DFT results

diffusive transport of chlorine along the Σ3[1-10](112) symmetric tilt GB in rhodium (fcc) | PBEsol (remark: the same calculation in r2SCAN missed its lab check) | diffusion barrier of the Cl_RhV_Rh pair along [1-10]: 1.56 eV | diffusion barrier of the Cl_RhV_Rh pair along [11-1]: 1.57 eV | activation energy for migration of the Cl interstitial or interstitialcy along [1-10]: 0.37 eV
Cl diffusion along the coherent interface of Rh(111) with Ru(0001), 1:1 interface supercell, azimuthal rotation 0°, misfit strain of -0.6% and -0.6% taken up by Ru | r2SCAN (remark: this method missed its lab check; an idealized interface) | diffusion barrier of the Cl_RhV_Rh pair along [-101]: 2.25 eV | diffusion barrier of the Cl_RhV_Rh pair along [1-21]: 2.25 eV | activation energy for migration of the Cl interstitial or interstitialcy along [-101]: 1.27 eV | activation energy for migration of the Cl interstitial or interstitialcy along [1-21]: 1.27 eV